Calculated properties

Formula	Symmetry	Case	Theory	Remark	Result
CCO adsorbed on Ir(100)	-	-	rev-vdW-DF2	-	shortest C-Ir distance (adsorbate C, surface Ir) 2.19 Å; intra-adsorbate C–C bond length 1.35 Å; d_C–O of the adsorbed species 1.16 Å
monoclinic HfO<sub>2</sub>(-111) fluorinated to 18.3 F atoms/nm²	-	surface Hf atom (bonded to 3 O and 4 F, and to N of the adsorbate; 2.2 Å below the adsorbate-free surface's top heavy atom) beside intact adsorbed benzotriazole, adsorption density 0.76 nm⁻²	PBEsol ΔSCF on r²SCAN+rVV10 geometries	its lab check passed, but had no case like this; the surface is metastable, as it has a lower form; a bond of the surface opens; less sure for a transition metal in a compound	Hf 4f7/2 chemical shift referenced to the substrate's own Hf 4f7/2 line 0.69 eV
MgSe<sub>2</sub>Zn	P-4m2	Y<sub>Mg</sub> center, alloy with an ordered atomic arrangement	DD-RSH-CAM	a charge may not be stable; the carriers may be the host's own; a further charge may be stable; this method missed its lab check	highest stable charge state 1 e
gaseous BiMe2	-	name: dimethylbismuth	G0W0@ωB97X-D3(BJ)//ωB97X-D3(BJ)	not checked against measurements	vertical ionization energy from occupied level 7 (counted from the HOMO, degenerate levels as one) 16.9 eV; vertical ionization energy from occupied level 8 (counted from the HOMO, degenerate levels as one) 17.8 eV; vertical ionization energy from occupied level 9 (counted from the HOMO, degenerate levels as one) 21.8 eV; vertical ionization energy from occupied level 10 (counted from the HOMO, degenerate levels as one) 22.4 eV
bare ruthenium (0001) substrate	-	band of the C-H stretch of CH3 bonded to N (the 7th highest in wavenumber of 7 such; one mode per cell) at the reacting site after the step Ta(NMe2)5 → Ta(NMe2)4* + NMe2*, 1.0 nm² surface cell	r²SCAN+rVV10	not checked against measurements; the product may have lower forms	per-cell infrared absorption intensity for light polarized normal to the surface 0.3 km/mol
ZnS (zinc sulfide)	P6<sub>3</sub>mc	WZ, [2-1-10] tension, other σ<sub>ij</sub> = 0	r²SCAN	-	ε<sub>trans</sub> (⊥ load, ⊥ [0001]) at ε<sub>axial</sub> = +1% -0.4 %; ε<sub>trans</sub> (⊥ load, ⊥ [0001]) at ε<sub>axial</sub> = +2.5% -1.0 %; ε<sub>trans</sub> (⊥ load, ⊥ [0001]) at ε<sub>axial</sub> = +5% -2.1 %; ε<sub>trans</sub> (⊥ load, ⊥ [0001]) at ε<sub>axial</sub> = +7.5% -3.1 %; ε<sub>trans</sub> (⊥ load, ⊥ [0001]) at ε<sub>axial</sub> = +10% -4.2 %; ε<sub>trans</sub> (⊥ load, ⊥ [0001]) at ε<sub>axial</sub> = +12.5% -5.3 %
a single Ni adatom on Al(111) under 1.5% of biaxial compression	-	-	transition-state theory on RPBE with r²SCAN+rVV10's prefactor	not checked against measurements; only a scale, as the barrier is under 3 kT	adatom hop rate per path along the easy diffusion direction at 25 °C 4e+11 s⁻¹; adatom hop rate per path along the easy diffusion direction at 100 °C 5.9e+11 s⁻¹; adatom hop rate per path along the easy diffusion direction at 250 °C 9.2e+11 s⁻¹; adatom hop rate per path along the easy diffusion direction at 400 °C 1.2e+12 s⁻¹
O vacancy plus N close to the interface between amorphous Al<sub>2</sub>O<sub>3</sub> and β-phase Ga<sub>2</sub>O<sub>3</sub>(-201)	-	1.1 Å from interface 1 on the amorphous Al<sub>2</sub>O<sub>3</sub> side	r²SCAN	one site in one model; a metastable level in HSE06; the glass itself may hold the carrier; the same calculation in HSE06 missed its lab check	(+1/0) CTL referenced to the VBM of β-Ga<sub>2</sub>O<sub>3</sub> 0.74 eV
SiO<sub>2</sub> (amorphous, surface OH: 4.1 nm⁻²)	-	band of the symmetric N-C stretch of CH3 bonded to N (one mode per cell) at the reacting site after the step O-H* + O-Hf(C5H5)(NMe2)2* → (O)2Hf(C5H5)(NMe2)* + HNMe2 (earlier: HfCp(NMe2)3 binds at O-H and loses NMe2 as HNMe2), 1.5 nm² surface cell	GGA-PBEsol	such values missed their lab check in r2SCAN+rVV10; one small patch, and a learned potential made the glass; the product may have lower forms	harmonic normal-mode frequency 923 cm-1
atomic H adsorbed on Si-terminated IrSi(011) (axes b < a < c) precovered with 10.2 F per nm²	-	1.57 nm² cell	rev-vdW-DF2	the surface itself rearranges; the layer rearranges into a lower form than its reference; an adsorbed state may be short-lived; the layer has a lower arrangement that the search missed; the search may have missed a lower arrangement of the layer; may include a further rebuilding of the surface	shortest H-Ir distance (adsorbate H, surface Ir) 1.59 Å
HfZrO<sub>4</sub> (HZO)	P-1	Li<sub>Zr</sub> center, alloy with an ordered atomic arrangement	r²SCAN	-	unpaired electron count at charge -1 0.0; unpaired electron count at charge -2 1; unpaired electron count at charge -3 0.0
initially bare Cu(100), then modified (added Cl: 7.9 per nm²)	-	recoil ejection of Cu from the surface, kick along the outward normal to the Cu atom, which has 8 Cu-Cu and 2 Cu-Cl bonds to the surface and lies 1.66 Å below the highest atom, 1.01 nm² cell at 0 K, one trajectory after a recoil of 6.237 eV, the departing fragment being the kicked atoms with any ligands that hung on them, less any that have broken away	r²SCAN molecular dynamics	-	rise of the departing fragment at a time of 13.53 fs 0.58 Å; rise of the departing fragment at a time of 24.96 fs 1.02 Å; rise of the departing fragment at a time of 40.33 fs 1.56 Å; rise of the departing fragment at a time of 53.88 fs 2.01 Å; rise of the departing fragment at a time of 70.95 fs 2.54 Å; rise of the departing fragment at a time of 89.69 fs 3.08 Å
(10-14) MnCl<sub>2</sub>	-	reaction Mn(PEt3)* + 2 Cl* → Mn vacancy + MnCl2(PEt3)(g) at a top Mn atom (originally bonded to 5 Cl), 1.58 nm² supercell	ωB97M-V//r²SCAN+rVV10	not checked against measurements	desorption energy of the volatile etch product 3.31 eV
RuTi	Pm-3m	dissolved Au, rich limits set by the pure elements or spontaneous vacancies, ignoring other compounds	RPBE on r²SCAN geometries	the same calculation in r2SCAN missed its lab check; may not be converged with the cell's size; this route is in doubt	equilibrium activation energy Q for diffusion via Ti vacancies in the Ru-rich limit, measured from its lowest-energy site 4.57 eV; equilibrium E<sub>a</sub> for Ti-vacancy-assisted diffusion from the ground-state site, Ti-rich 8.14 eV
O vacancy in the interfacial region between Al<sub>2</sub>O<sub>3</sub> and the Ga-terminated GaAs(001) substrate	-	0.1 Å into the amorphous Al2O3 from interface 2, the lower cation-terminated (001) face of GaAs against Al2O3, at a site bonded to 1 Al + 2 Ga	HSE	one site in one model; one charge is only metastable; the glass itself may hold the carrier; this method missed its lab check	-1/-2 trap level above the valence band edge of amorphous Al<sub>2</sub>O<sub>3</sub> 4.38 eV; (-1/-2) charge transition level below the CBM of amorphous Al<sub>2</sub>O<sub>3</sub> 1.06 eV
MgSe<sub>4</sub>Zn<sub>3</sub>	P-43m	Pd<sub>Zn</sub> center, alloy with an ordered atomic arrangement	r²SCAN with HSE06 band edges	-	highest stable charge state 1 e; minimum stable charge q<sub>min</sub> -1 e
amorphous In-Zn oxide (In:Zn = 1:2)	-	O atom (bonded to 1 In and 3 Zn; 3.37 Å from the defect) at an O vacancy holding two H (charge 0; as two H on metals; the missing O was bonded to 2 In and 2 Zn; nearest metals In at 2.1 Å, Zn at 2.2 Å, Zn at 2.4 Å, In at 2.8 Å and Zn at 3.0 Å)	LAK on r²SCAN geometries	such values missed their lab check; a learned potential made the glass; includes a lasting rearrangement of the glass	oxygen-17 quadrupolar coupling C_Q 3.10 MHz
unsupported (110) slab of rutile GeO<sub>2</sub> (space group P42/mnm) containing 6 cation layers	-	2×1, no adsorbates, 2 Al_Ge + 1 V_O / 36 Å², dopants mid-film	r²SCAN+rVV10	not checked against measurements; the k-mesh can miss a band edge	ionisation energy I measured to the upper of the slab's two vacuum levels 8.19 eV; ionization energy of the surface with the lower vacuum level 8.14 eV; EA (higher-vacuum-level surface) 6.07 eV; E<sub>EA</sub> on the low-vacuum-level side of the slab 6.02 eV; theoretical band gap E<sub>g</sub> (counting any surface states) 2.12 eV
reaction Al(CH3)2Cl* → Al(CH3)Cl* + CH3* on Al-terminated γ-TiAl(110) precovered with 7.3 Br per nm²	-	supercell area of 1.37 nm²	rev-vdW-DF2	this method missed its lab check on clean surfaces' barriers; the surface itself rearranges; the layer has a lower arrangement that the search missed; the barrier may be too high, as the path starts above the reactants' lowest state; may include a further rebuilding of the surface	activation barrier relative to the adsorbed reactant 0.86 eV
amorphous In-Ga-O with In:Ga = 1:1	-	O atom (bonded to 3 In and 1 Ga; 2.85 Å from the defect) at interstitial H (charge +1; as a hydroxyl; nearest metals Ga at 2.4 Å, In at 2.6 Å, In at 2.6 Å, In at 2.7 Å and In at 2.9 Å)	r²SCAN	not checked against measurements; a learned potential made the glass; without the cell's charged background, about 0.2 eV higher per unit of positive charge; with the core hole its sign may differ	initial-state oxygen 1s core-electron binding energy minus its mean value in the film without defects -0.03 eV; initial-state ΔBE(O 1s) vs. the same atom without the defect 0.14 eV
clean niobium (110) surface	-	reaction SiH2Cl2 → SiH2Cl* + Cl* (dissociative adsorption), 1.23 nm² supercell	r²SCAN+rVV10	other bonds change too	zero-point energy correction to the reaction energy from the separated reactants to the product -0.07 eV
amorphous multicomponent oxide with In, Ga and Zn cations in a mole ratio of 1:3:6	-	O atom (bonded to 1 In and 3 Zn; 2.99 Å from the defect) at an O vacancy with one H 4.2 Å away (charge -1; as H on metal; the missing O was bonded to 1 Ga and 3 Zn; the metals nearest to the vacant site are Zn at 1.4 Å, Zn at 1.4 Å, Zn at 1.6 Å, Zn at 3.4 Å and Zn at 3.4 Å)	LAK on r²SCAN geometries	such values missed their lab check; a learned potential made the glass; metals trap two of the electrons, and in HSE06 such forms are almost never as stable as charge +1; the sign means little, as η is near 1	oxygen-17 quadrupolar coupling C_Q -1.78 MHz
beta-gallium oxide	C2/m	Ti<sub>Ga</sub> center, Ga site with 6 O ligands, mean bond length 2.00 Å, net spin moment 0 μB when the charge is +1 and 1 μB when it is 0	DD-r²SCAN + one-dimensional multiphonon theory with HSE06 coupling	other routes probably dominate; such values missed their lab check badly, and real capture can be far faster	direct MPE electron capture cross section at 300 K (initial charge +1) 2.1e-15 cm²
acid hydrolysis of the Si-O bond of Si(CH<sub>2</sub>OH)(OH)<sub>2</sub>-OSiH<sub>3</sub> by H<sub>3</sub>O⁺ in water (cluster model of a low-k film or silane monolayer)	-	3 extra explicit H2O, [etchant] = 1 M, associative pathway	r²SCAN-D4/SMD//B3LYP-D4	this method missed its lab check; in ωB97M-V/SMD it lies below a neighboring minimum, so is no barrier from that side; probably too high, as the hydronium must stay beside the bond	Gibbs activation energy ΔG‡ of TS1 measured from the separate reactants (2 H transfers with formation of the Si-O bond, 25 °C) 71.2 kJ mol⁻¹; free energy of the second transition state (Si–O bond breaking and hydrogen transfer) with respect to the isolated reactants at 25 °C 69.7 kJ mol⁻¹
gas-phase ion-pair formation e⁻ + TeH(NHtBu) → Te(NHtBu)⁺ + H⁻ + e⁻	-	-	B2GP-PLYP-D3(BJ)//ωB97X-D3(BJ)	not checked against measurements; a ground state's spin is unsure	E<sub>th</sub> (thermochemical, 0 K) 9.35 eV
Zn-S bond oxidation in an aqueous medium with Br<sub>2</sub> as the oxidizing agent (ZnS represented by a Zn(OH)(H<sub>2</sub>O)<sub>2</sub>-SH cluster)	-	1 M etchant, +3 explicit H2O, multi-step oxidation	ωB97M-V/C-PCM//B3LYP-D4	this method missed its lab check; includes the metal's uptake of water; the metal may hold too few waters	free energy of the pre-reaction complex with respect to the isolated reactants at 25 °C -3.8 kJ mol⁻¹; Gibbs free energy of the first transition state (S-Br bond formation) relative to the separated reactants at 25 °C -1.7 kJ mol⁻¹; ΔG(INT1) relative to the separated reactants, bond intact and no new ligand but water on the metal, 25 °C -35.9 kJ mol⁻¹; G(INT2) − G(separated reactants), bond intact, oxidant split, no new ligand other than H2O on the metal, 25 °C -151.0 kJ mol⁻¹; Gibbs energy of the third intermediate relative to the separated reactants (with the bond whole and a new group other than water on the metal after the oxidant has split, 25 °C) -175.2 kJ/mol; free energy of the Zn–S bond-breaking transition state TS4 relative to the isolated reactants at 25 °C -128.7 kJ mol⁻¹
the reaction Mo((CH3)3CN)2(N(CH3)2)2* → Mo(CH3C(CH2)(CH3)N)((CH3)3CN)(N(CH3)2)2* + H* on Mo(321) precovered with 5.4 Si per nm²	-	1.67 nm² cell	harmonic transition-state theory on r²SCAN+rVV10//rev-vdW-DF2	the same calculation in rev-vdW-DF2 missed its lab check on clean surfaces' barriers; may be too fast, as any rise to the separated fragments isn't counted	log10 of the forward rate constant in s⁻¹ at 200 °C 7.9; log10 of the forward rate constant in s⁻¹ at 300 °C 9.1; log10 of the forward rate constant in s⁻¹ at 400 °C 10.0; log10 of the fraction of gas-phase collisions with the surface that lead to reaction at 300 °C 0.0
amorphous In-Ga-O with In:Ga = 1:5	-	Ga atom (neighbours O at 1.78, 1.83, 1.87 and 1.88 Å; nearest metal Ga at 2.98 Å; 7.32 Å from the defect) at an O vacancy holding one H (charge 0; as H on metal; the missing O was bonded to 3 Ga; nearest metals Ga at 1.9 Å, Ga at 1.9 Å, Ga at 2.5 Å, Ga at 3.3 Å and Ga at 3.5 Å)	r²SCAN	not checked against measurements; a learned potential made the glass; this method's Ga and In couplings were 30 to 70% too small in two measured radicals; the isotropic part lacks core polarization; this form is never the stable one in HSE06	isotropic hyperfine parameter for ⁶⁹Ga 57.5 MHz; ⁶⁹Ga principal HFCC (smallest in magnitude) 54.2 MHz; ⁶⁹Ga hyperfine tensor eigenvalue of second-largest magnitude 54.4 MHz; largest-magnitude principal value of the ⁶⁹Ga hyperfine tensor 63.8 MHz
the reaction Mo((CH3)3CN)2(N(CH3)2)2* → Mo((CH3)3CN)(N(CH3)2)2* + (CH3)3CN* on Si-terminated Mo5Si3(110)	-	-	r²SCAN+rVV10//rev-vdW-DF2	this method puts whole depositions too far uphill	ΔE of reaction with adsorbates at infinite separation -1.71 eV
Pt (platinum)	Fm-3m	free-standing (111) slab, 1.13 nm thick,, 5 atomic planes, ordered array of 7.5 Cl adatoms per nm² on the upper surface	r²SCAN on rescaled PBEsol geometries	-	DOS at E<sub>F</sub> per conductor atom 2.10 states/(eV atom)
B-doped Si<sub>3</sub>Ge (P-4m2, 0.521% of Si sites substituted, 1.9×10²⁰ cm⁻³)	-	ordered alloy, neutral-dopant supercell, site adjacent to 4 Si atoms, cell held at the pristine r2SCAN lattice, -42m point symmetry at the site, spin-orbit coupling omitted	r²SCAN	not checked against measurements; another form is close in energy, and other methods may prefer it	energy difference between the valence band edge and the Fermi level (E<sub>v</sub> − E<sub>F</sub>) 0.123 eV; E<sub>CBM</sub> − E<sub>F</sub> 0.658 eV
amorphous multicomponent oxide with In, Ga and Zn cations in a mole ratio of 10:1:1	-	In atom (bonded to 6 O; 2.89 Å from the defect) at interstitial H (charge +1; as a hydroxyl; nearest metals In at 2.8 Å, In at 2.9 Å, In at 2.9 Å, In at 3.0 Å and In at 3.0 Å)	LAK on r²SCAN geometries	such values missed their lab check, which had only other elements; a learned potential made the glass; includes a lasting rearrangement of the glass	¹¹⁵In NQCC (C_Q) 129 MHz